Computed values

Formula  Space group  Case  Method  Remark  Result
TlCoB₂O₆  R3̄  -  PBEsol  -  calculated maximum gap around the Fermi energy 0.990 eV; calculated HOMO-LUMO energy gap ΔE_HL 0.990 eV
MnGaAl2  I4/mmm  -  PET-OMat-S (machine-learned potential)  -  heat of formation -0.18 eV atom⁻¹
Cu₄O₃  I4₁/amd  Cl_O (site 1 of 2), 1 out of 12  HSE06  doubtful: the average over energy may be far from the value at the Fermi level itself, and can even change the other way  DOS within ~0.4 eV of E_F 0.107 states/eV per atom; near-E_F spin polarization -100 %
Zr₅Ga₃O  P6₃/mcm  Hf_Zr (17-fold site), 1 out of 20  PET-OMAD-S (machine-learned potential)  -  energy of substitution 0.22 eV
ordered Cd₀.₂₅Hg₀.₇₅S₀.₂₅Se₀.₇₅  Amm2  -  r2SCAN  -  modulus of rigidity (Hill average) 13.91 GPa; Young's modulus (Voigt–Reuss–Hill average) 38.33 GPa; energy of mixing ΔE_mix (reference states: Cd₄SSe₃ and Hg₄SSe₃, both in space group Amm2) -1.320 meV atom⁻¹; Poisson's ratio ν_H in the Hill approximation 0.378; v_L (polycrystal) 3.151 km s⁻¹; transverse sound velocity v_t of the polycrystalline aggregate 1.396 km s⁻¹
IrRhGe₄ (100) surface  I4₁/amd  8.3 Å thick film  PBEsol  -  surface energy 1.20 J/m²
Pd₈AgZn₂  -  (010)-cut slab, roughly 10 angstroms thick, using the ordered phase's crystallographic axes, outermost palladium atoms replaced by gold  r2SCAN  -  work function Φ 5.01 eV
Sc3Cu4Si2  P-62m  (10-10) surface, 11.0 Å film  vdW-DF2  doubtful: it includes the strain energy of another functional's geometry  surface energy 1.39 J/m²
InSnSb (112̄0) surface  P3m1  8.6 Å thick film  HISS+SOC  doubtful  DOS within ~0.2 eV of E_F 0.207 states/eV per atom
Ti3AgS6  P-31c  Br substituting for S, 1 in 24  HSE06  doubtful: the cell isn't fully relaxed  DOS within ~0.4 eV of E_F 0.369 states/eV per atom
TiAgIn (100) surface  C2/m  14.3 Å thick film  PBEsol  -  DOS within ~0.2 eV of E_F 0.823 states/eV per atom; near-E_F spin polarization 4.37 %; highest spin magnetic moment among all atomic sites 0.688 μB
ScHf₃Ir₁₂  P4/mmm  neutral Vac_Ir (site 1 of 5), 32 atoms per supercell, pure elements as reference  MACE-MPA-0 (machine-learned potential)  -  formation energy 2.49 eV